Computed values

Crystal & Space group & System & Theory & Remark & Result & lab value \\
\hline
Ti$_5$NbIr$_6$ & Immm & - & r2SCAN & - & formation energy -0.9 eV per atom & - \\
Ba5SSe4 & Immm & P substituting for Se (site 2 of 2), 1 in 20 & r2SCAN0 & - & calculated E$_{gap}$ (HOMO-LUMO) 2.378 eV; total spin moment per cell 1 Bohr magnetons; maximum site-projected spin moment 0.329 Bohr magnetons & - \\
ordered In$_{0.25}$Al$_{0.75}$P$_{0.75}$Sb$_{0.25}$ & R3m & (11-20) surface, 4.1 Å film & r2SCAN+D3(BJ) & - & CBM depth below vacuum 3.6 eV & - \\
MgTiO$_3$ & P-1 & (100) surface, 5.0 Å film & HISS & - & CBM depth below vacuum 1.4 eV & - \\
tetragonal MoB & - & - & PBEsol & - & mean density of states in a window of roughly ±0.2 eV centred on E$_F$ 0.333 states/eV per atom & - \\
Ta5V5Ge6 & Amm2 & Ga substituting for Ge (site 2 of 4), 1 in 12 & r2SCAN & - & a 4.999 Å; lattice parameter b 12.87 Å; lattice constant c 7.502 Å; average bond length at the dopant site (11 nearest neighbors) 2.681 Å; volume change per atom 0.089 % & - \\
Cd$_5$ZnTe$_6$ & P31m & (10-10) surface, 20.4 Å film & r2SCAN & - & calculated direct gap E$_g$,dir 1.625 eV & - \\
anti-CdI2-type Ti$_2$O & - & H on the O site (HO), 1 in 9 & LDA & doubtful: it includes the strain energy of another functional's geometry & substitutional energy 5.0 eV & - \\
NbW$_3$S$_3$Se$_5$ & Pm & - & rev-vdW-DF2 & - & mean density of states in a window of roughly ±0.4 eV centred on E$_F$ 0.278 states/eV per atom & - \\
P & P-3m1 & sheet, 1 layer & HSEsol & - & calculated band gap 2.7 eV & P (black phosphorus (phosphorene), Cmce): band gap 2.0 eV (monolayer, direct, approximate) \\
ordered Zr$_{0.8}$Ti$_{0.2}$N & R-3m & - & PET-OMat-S (machine-learned potential) & - & formation energy -1.8 eV per atom & - \\
ordered Cd$_{0.875}$Hg$_{0.125}$Se$_{0.875}$Te$_{0.125}$ & P3m1 & - & HSE06 & - & calculated largest spacing between adjacent energy levels near the Fermi level 0.615 eV; calculated E$_{gap}$ (HOMO-LUMO) 0.615 eV & - \\
Ca2PtAu & P4/mmm & Pd substituting for Au, 1 in 8 & r2SCAN & - & substitutional energy 0.2 eV & - \\
Sb4S2SeTe3 & P1 & Cl substituting for Se, 1 in 4 & rVV10 & doubtful & substitutional energy -0.7 eV & - \\
ZrPtS$_3$Se & P3m1 & - & HSE06+D3 & - & a 3.629 Å; lattice constant c 11.39 Å & - \\
NbNi$_2$Te$_2$Se & P2$_1$/m & - & r2SCAN+rVV10 & - & mean density of states in a window of roughly ±0.4 eV centred on E$_F$ 0.542 states/eV per atom & - \\
Y$_2$Se$_3$ & C2/m & neutral Se vacancy (VSe) (site 1 of 2), 30-atom cell & r2SCAN+D3(BJ)-ATM & doubtful: the moment doesn't fit the electron count, so bands are partly filled on this k-mesh & total spin moment per cell 1.033 Bohr magnetons; maximum site-projected spin moment 0.075 Bohr magnetons & - \\
VRh$_3$ & P6$_3$/mmc & neutral Rh vacancy (Vac$_{\mathrm{Rh}}$), 24-atom cell, V-rich & MACE-MPA-0 (machine-learned potential) & - & E$_f$ 1.7 eV & - \\
Ca$_3$MgAg$_2$ & P4/mmm & (101) surface, 10.4 Å film & vdW-DF-cx & - & mean density of states in a window of roughly ±0.2 eV centred on E$_F$ 0.719 states/eV per atom & - \\
beta-ZnMoO$_4$ & - & (110) surface, 10.8 Å film & r2SCAN & - & surface energy 0.7 J/m^2 & - \\
Y2SiS & I41/amd & (100) surface, 11.2 Å film & MS-PBEl & - & calculated band gap 0.0 eV & - \\
BaZnGe & P6$_3$/mmc & - & PBEsol+D3(BJ) & - & mean density of states in a window of roughly ±0.2 eV centred on E$_F$ 0.290 states/eV per atom & - \\
AgCuCdSiSe$_4$ & I-4 & Zn on the Cd site (ZnCd), 1 in 4 & LDA & - & calculated E$_{gap}$ (HOMO-LUMO) 0.105 eV & - \\
ordered In$_{0.25}$Ga$_{0.5}$Al$_{0.25}$P & P3m1 & (11-20) surface, 9.8 Å film & HISS & - & calculated direct gap E$_g$,dir 2.714 eV & - \\
CrTi2ZrN4 & R3m & (11-20) surface, 7.6 Å film & PBEsol & - & WF 3.3 eV & - \\
Ti$_2$Ga & I4/mmm & Zr on the Ti site (ZrTi), 1 in 18 & HSE06 & - & substitutional energy 0.3 eV & - \\
ordered Sn$_{0.25}$Si$_{0.25}$Ge$_{0.5}$ & P-4m2 & neutral Sn vacancy (VSn), 32-atom cell & r2SCAN & - & average outward displacement of the defect's nearest neighbors -0.497 Å; maximum change in position of a host atom 0.595 Å & - \\
ordered Sn$_{0.25}$Ge$_{0.25}$Si$_{0.5}$Se$_2$ & C2 & - & HSEsol & - & calculated largest spacing between adjacent energy levels near the Fermi level 2.596 eV; calculated E$_{gap}$ (HOMO-LUMO) 2.596 eV & - \\
CsMg$_4$SbBi$_2$ & P4/mmm & neutral Cs interstitial (Cs$_{\mathrm{i}}$), 32-atom cell, from the pure elements & r2SCAN & doubtful & E$_f$ 3.3 eV & - \\
Ca$_2$MgO$_3$ & P-3m1 & (11-20) surface, 9.7 Å film & HSE06 & - & calculated band gap 3.5 eV & - \\
MgLaPd$_2$Zn & I-4m2 & (100) surface, 8.0 Å film & SOGGA & - & WF 3.6 eV & - \\
La8AsTe4S3 & R-3m & - & HSE06 & - & mean density of states in a window of roughly ±0.4 eV centred on E$_F$ 0.337 states/eV per atom & - \\